Formula & Symmetry & Case & Theory & Valence band maximum below the vacuum level [eV] \\
\hline
silver tetrathiophosphate & Pmn2_1, No. 31 & (010)-oriented surface & r²SCAN+rVV10 & 5.63 \\
EuGd2Te4 & P2/m, No. 10 & (111)-oriented surface & r2SCAN & 4.11 \\
CsAsOF4 & P2_1/c, No. 14 & (001)-oriented surface & r²SCAN+rVV10 & 7.01 \\
CsCuO & I4/mmm, No. 139 & (110)-oriented surface & r2SCAN & 2.20 \\